Simulation summary

1. NiCr2O7 [C2]: r²SCAN+U magnetization M 0.00 μB/atom